Calculated properties

## α-quartz silicon dioxide, F_O-Sn_Si associate, charge +1, C1 symmetry, atom: the defect's F, with 1 Si as neighbours
DFT-r2SCAN results
Einstein wavenumber ν̃_E in the stiffest direction with the remaining atoms held fixed: 690 cm-1
single-atom vibrational frequency along the axis of intermediate stiffness with all other atoms frozen: 231 cm-1
single-atom vibrational frequency in the softest direction with all other atoms frozen: 220 cm-1

## HfSiO4 in I41/amd, F on O's site next to interstitial H, charge 0, C1 symmetry, atom: the defect's F, with 1 H, 1 Si, 2 Hf and 4 O as neighbours
DFT-r2SCAN results
Einstein wavenumber ν̃_E in the stiffest direction with the remaining atoms held fixed: 394 cm-1
single-atom vibrational frequency along the axis of intermediate stiffness with all other atoms frozen: 378 cm-1
single-atom vibrational frequency in the softest direction with all other atoms frozen: 321 cm-1

## monoclinic ZrO2 in P21/c, Ge on Zr's site next to N on O's site, charge -1, at a 4-fold site of O, C1 symmetry, atom: the defect's N, with 1 Ge, 3 Zr and 3 O as neighbours
RPBE at r2SCAN's lattice results
Einstein wavenumber ν̃_E in the stiffest direction with the remaining atoms held fixed: 619 cm-1

## HfZrO4 in Pc, interstitial H, polar orthorhombic phase, Hf and Zr in alternate (001) planes, charge +1, C1 symmetry, atom: the defect's H, with 1 O, 1 Zr and 1 Hf as neighbours
DFT-r2SCAN results
Einstein wavenumber ν̃_E in the stiffest direction with the remaining atoms held fixed: 3467 cm-1
single-atom vibrational frequency along the axis of intermediate stiffness with all other atoms frozen: 940 cm-1
single-atom vibrational frequency in the softest direction with all other atoms frozen: 790 cm-1

## silicon (Si), Bi_Si-C_Si associate, charge -1, Cs but nearly C3v symmetry, atom: the defect's C, with 3 Si as neighbours
DFT-r2SCAN results
Einstein wavenumber ν̃_E in the stiffest direction with the remaining atoms held fixed: 694 cm-1
single-atom vibrational frequency along the axis of intermediate stiffness with all other atoms frozen: 672 cm-1
single-atom vibrational frequency in the softest direction with all other atoms frozen: 287 cm-1

## 4H-SiC in P63mc, F on C's site next to a vacancy of Si, 4H polytype, charge -3, C1 symmetry, atom: the defect's F, with 1 Si as neighbours
HSE06 at r2SCAN's lattice results
Einstein wavenumber ν̃_E in the stiffest direction with the remaining atoms held fixed: 637 cm-1

## β-silicon nitride, point defect N_Si, charge 0, C1 symmetry, atom: the defect's N, with 3 N as neighbours
DFT-r2SCAN results
remark: further local modes may be missing
Einstein wavenumber ν̃_E in the stiffest direction with the remaining atoms held fixed: 754 cm-1
single-atom vibrational frequency along the axis of intermediate stiffness with all other atoms frozen: 723 cm-1
single-atom vibrational frequency in the softest direction with all other atoms frozen: 499 cm-1

## m-hafnia, point defect Hᵢ, charge -1, C1 symmetry, atom: the defect's H, with 3 Hf and 4 O as neighbours
DFT-r2SCAN results
Einstein wavenumber ν̃_E in the stiffest direction with the remaining atoms held fixed: 1523 cm-1
single-atom vibrational frequency along the axis of intermediate stiffness with all other atoms frozen: 1385 cm-1
single-atom vibrational frequency in the softest direction with all other atoms frozen: 928 cm-1

## gallium(III) nitride (GaN), Sc_Ga-Hᵢ associate, charge -1, Cs symmetry, atom: the defect's H, with 2 Ga and 1 Sc as neighbours
DFT-r2SCAN results
Einstein wavenumber ν̃_E in the stiffest direction with the remaining atoms held fixed: 1627 cm-1
single-atom vibrational frequency along the axis of intermediate stiffness with all other atoms frozen: 1348 cm-1
single-atom vibrational frequency in the softest direction with all other atoms frozen: 1173 cm-1

## InGaZnO4 in P2/m, N on O's site next to N on O's site, Ga and Zn ordered in rows, charge -1, C1 symmetry, atom: the defect's N with the longer distance to its nearest Ga, with 2 Ga and 2 Zn as neighbours
DFT-r2SCAN results
Einstein wavenumber ν̃_E in the stiffest direction with the remaining atoms held fixed: 649 cm-1
single-atom vibrational frequency along the axis of intermediate stiffness with all other atoms frozen: 567 cm-1
single-atom vibrational frequency in the softest direction with all other atoms frozen: 362 cm-1

## germanium (Ge), C_Ge-Hᵢ associate, at the measured lattice, charge -1, C3v symmetry, atom: the defect's H, with 1 C as neighbours
DFT-r2SCAN results
Einstein wavenumber ν̃_E in the stiffest direction with the remaining atoms held fixed: 2808 cm-1
single-atom vibrational frequency along the axis of intermediate stiffness with all other atoms frozen: 1043 cm-1
single-atom vibrational frequency in the softest direction with all other atoms frozen: 1042 cm-1

## aluminum nitride (AlN), Hᵢ-Nᵢ associate, charge -2, Cs symmetry, atom: the defect's H, with 3 Al as neighbours
DFT-r2SCAN results
Einstein wavenumber ν̃_E in the stiffest direction with the remaining atoms held fixed: 1796 cm-1
single-atom vibrational frequency along the axis of intermediate stiffness with all other atoms frozen: 1350 cm-1
single-atom vibrational frequency in the softest direction with all other atoms frozen: 1170 cm-1